HfZrO4 (Pc), Al on Zr's site next to W on Hf's site, an ordered alloy, in its lowest form at each charge / DFT-HSE06 (remark: the supercell may bias an open shell's anisotropy; its two charges lie on unlike sites or axes; it may have changed its form; a charge isn't stable at this strain; not checked against measurements) / thermodynamic transition level ε(+1/0) relative to the valence band maximum under +2% biaxial strain in the (001) plane 3.673 eV